| Formula | Space group | Theory | Result |
|---|---|---|---|
| Rb3K3CrBr8 | C2/m | r2SCAN+U+rVV10 | effective mass of electrons along the crystallographic b axis 5.0 mₑ; electron m* (∥ c) 8.6 mₑ |
| ferroelectric colemanite (CaB3O4(OH)3·H2O) | - | r2SCAN meta-GGA | effective mass of electrons along the crystallographic b axis 0.54 mₑ; conduction-band effective mass at 14° from [10−1] 0.58 mₑ; conduction-band effective mass at 7° from [101] 0.63 mₑ |
| C6H7ClINO4 | P-1 | r2SCAN+rVV10 | electron eff. mass (13° off the (100) normal) 2.4 mₑ; conduction-band effective mass at 19° from [11−1] 6.9 mₑ; conduction-band effective mass at 10° from [011] 8.4 mₑ |
| CsPbBiI6 | P312 | r2SCAN+rVV10 | electron effective mass in the ab plane 1.8 mₑ; electron m* (∥ c) 0.89 mₑ |
| BaNbF6 | R-3m | r2SCAN meta-GGA | electron effective mass in the ab plane 7.2 mₑ; electron m* (∥ c) 8.5 mₑ |
| C2H14N2O6P2 | No. 14 | r2SCAN+rVV10 | m_e* along a 0.84 mₑ; effective mass of electrons along the crystallographic b axis 1.1 mₑ; conduction-band effective mass normal to the (001) plane 1.6 mₑ |
| HgTl2F4 | No. 65 | r2SCAN meta-GGA | effective mass of electrons along the crystallographic b axis 0.53 mₑ; m_e* along a 0.63 mₑ; electron m* (∥ c) 0.73 mₑ |
| C21H14N4 | No. 2 | r2SCAN+rVV10 | conduction-band effective mass at 10° from [01−1] 6.2 mₑ; conduction-band effective mass at 14° from [1−1−1] 7.9 mₑ; conduction-band effective mass at 23° from [110] 12 mₑ |
| InLaLi2O4 | No. 121 | r2SCAN meta-GGA | electron effective mass in the ab plane 0.66 mₑ; electron m* (∥ c) 0.40 mₑ |
| C10H18N2O7Zn | P-1 | r2SCAN+rVV10 | effective electron mass at 7° to the a direction 3.0 mₑ; conduction-band effective mass at 7° to the b direction 5.7 mₑ |
| RbCuRuF6 | C2/c | r2SCAN meta-GGA | electron m* (∥ c) 9.2 mₑ |
| C26H30N8O6S2 | No. 2 | r2SCAN+rVV10 | conduction-band effective mass at 15° from [1−10] 11 mₑ; conduction-band effective mass at 6° from [110] 15 mₑ |
| RbHgCrF6 | P312 | r2SCAN+U | electron effective mass in the ab plane 0.91 mₑ; electron m* (∥ c) 1.4 mₑ |
| YEr2TbN4 | No. 10 | r2SCAN meta-GGA | effective mass of electrons along the crystallographic b axis 0.19 mₑ; effective electron mass m*_e (⊥ to that direction) 0.20 mₑ |
| Pb5SeS4 | C2/m | r2SCAN+rVV10 | effective mass of electrons along the crystallographic b axis 0.19 mₑ; effective electron mass m*_e (⊥ to that direction) 0.18 mₑ |
| HoTl3I6 | No. 5 | r2SCAN+rVV10 | effective mass of electrons along the crystallographic b axis 0.54 mₑ; effective electron mass at 17° to the a direction 0.60 mₑ; effective electron mass at 17° to the ab-plane normal 0.71 mₑ |